1. cadmium selenide in P63mc, Na replacing Cd at the I_2 fault, (0001) plane,, in the q = -1 charge state: r2SCAN (VASP) Bader charge of Na at the site nearest the fault plane 0.8 e, minimum Na–Se separation for the site nearest the fault plane 2.746 Å, off-center displacement of Na at the site closest to the fault plane 0.02 Å, QTAIM charge of Na at a site remote from the fault 0.8 e, d_min(Na–Se) far from the fault 2.750 Å, distance of the Na atom from its ideal site in the bulk-like region far from the fault 0.03 Å
2. tantalum hemicarbide in P-3m1, interstitial sodium (Na_i): r2SCAN meta-GGA net Bader charge of sodium 0.59 e, atomic magnetic moment of sodium 0 Bohr magnetons, relaxation volume 16.1 Å3, shortest Na-Ta interatomic distance 2.38 Å, shortest Na-C interatomic distance 2.44 Å
3. one Na atom adsorbed on a freestanding 1H-MoS2 monolayer bearing one upper-surface V_S, at 6% biaxial tension, adsorbed from below: r2SCAN+rVV10 Q_B(Na) 0.91 e, site-projected moment of Na (Hirshfeld scheme) 0.00 Bohr magnetons, net spin magnetization 1 Bohr magnetons, nearest-neighbour Na–S distance 2.75 Å, nearest-neighbour Na–Mo distance 3.37 Å
4. quartz (silicon dioxide) in P3221, tin-sodium pair (Sn_Si–Na_i), charge +1, atom: Na with 6 O at 2.19 to 2.47 Å and 1 Si at 2.79 Å, part of the defect: r2SCAN meta-GGA net Bader charge on Na in the ground state 0.87 e